amorphous InGaZnO4 (cooled at 3 K/ps), Ga atom (bonded to 5 O; 3.88 Å from the defect) at an O vacancy (charge +2; the missing O was bonded to 1 In, 1 Ga and 2 Zn; nearest metals Zn at 2.2 Å, In at 2.5 Å, Ga at 2.7 Å, Zn at 3.0 Å and In at 3.5 Å)
functional: r2SCAN meta-GGA
remark: not checked against measurements; a learned potential made the glass; includes a lasting rearrangement of the glass; without the cell's charged background, about 0.2 eV higher per unit of positive charge; with the core hole its sign may differ
Ga 1s binding energy shift in the initial-state approximation, relative to the Ga mean in the pristine film: -0.33 eV
defect-induced initial-state shift in the Ga 1s binding energy of the same atom: 0.28 eV